Calculated properties

Formula & Symmetry & System & Theory & Result \\
\hline
polar orthorhombic hafnia & Pca21, orthorhombic & Au in an interstitial position & r²SCAN & distance from the Au atom to its nearest neighbour, O (charge +4) 1.97 Å; distance from the Au atom to its nearest neighbour, O (charge +3) 1.95 Å; distance from the Au atom to its nearest neighbour, O (charge +1) 2.10 Å; distance from the Au atom to its nearest neighbour, O (charge -1) 2.43 Å \\
inverse spinel zinc orthostannate & P4122, tetragonal & substitutional Au impurity at the Zn site, substitutional on Wyckoff letter c (multiplicity 4), oxygen coordination number 4, mean neighbour distance 1.99 Å & r²SCAN & distance from the Au atom to its nearest neighbour, O (charge -1) 2.00 Å; displacement of the Au atom from the lattice site (charge -1) 0.74 Å \\